Simulation summary

| Formula | Symmetry | Case | Theory | Remark | Result |
|---|---|---|---|---|---|
| GaN | P63mc | wurtzite structure, in shear on (10-10) along [0001], other stresses relaxed | RPBE | the same calculation in r2SCAN missed its lab check; in r2SCAN an instability sets in before the peak; the crystal gives way abruptly | ideal shear strength (ISS) taken as the first peak in true stress 22.8 GPa |
| C | #227 | relaxed shear on the (111) plane in the [11-2] direction at a fixed hydrostatic pressure of −2 GPa, stress and strain measured from equilibrium at that pressure | r²SCAN | not checked against measurements | ideal shear strength (ISS) taken as the first peak in true stress 96.2 GPa; critical engineering shear strain at the stress peak 30.2 % |
| Si | #227 | ordered Ge-for-Si substitution (1 per 32 Si sites), cell formula Si31Ge, SG I-43m, charge 0, shear plane (111), shear direction [11-2], other σ_ij = 0 | HSE06 on r2SCAN geometries | not checked against measurements; a rough estimate, from a coarse k-mesh; earlier instabilities weren't tested | τ_ideal (est. at r2SCAN γ_peak) 9.63 GPa |
| AlN | P63mc | ordered alloy with Zn on 1 of 8 Al sites, wurtzite structure, neutral Al7ZnN8 cell of symmetry P3m1, in shear on (10-10) along [-12-10], other stresses relaxed | r²SCAN | not checked against measurements; earlier instabilities weren't tested | ideal shear strength (ISS) taken as the first peak in true stress 17.0 GPa; critical engineering shear strain at the stress peak 23.3 %; change in ideal shear strength relative to the pure host -14.7 % |
| GaAs | #216 | shear plane (001), shear direction [100], remaining stresses zero | r²SCAN | this method missed its lab check | ideal shear strength (ISS) taken as the first peak in true stress 12.7 GPa; theoretical shear strength normalised by the shear modulus 0.214 |
| LiTaO3 | #161 | LiNbO3-type, (01-12)[01-1-1] shear, other stress components relaxed | GGA-PBEsol | the same calculation in r2SCAN missed its lab check; the crystal gives way abruptly | ideal shear strength (ISS) taken as the first peak in true stress 9.87 GPa |
| SrTiO3 | #221 | cubic perovskite phase, pure shear stress on the (110) plane in the [001] direction | GGA-PBEsol | the same calculation in r2SCAN missed its lab check; in r2SCAN the structure is unstable, or nearly so, even before it's strained; another distortion may set in much earlier; earlier instabilities weren't tested | ideal shear strength (ISS) taken as the first peak in true stress 38.5 GPa |
| RuAl | Pm-3m | in shear on (112) along [-1-11], other stresses relaxed | RPBE | the same calculation in r2SCAN missed its lab check; in r2SCAN an instability sets in before the peak | ideal shear strength (ISS) taken as the first peak in true stress 14.8 GPa |
| Si3N4 | #176 | β-Si3N4-type phase, (11-20)[0001] slip system, shear with all other strains free to relax | HSE06 on r2SCAN geometries | the same calculation in r2SCAN missed its lab check | τ_ideal (est. at r2SCAN γ_peak) 23.2 GPa |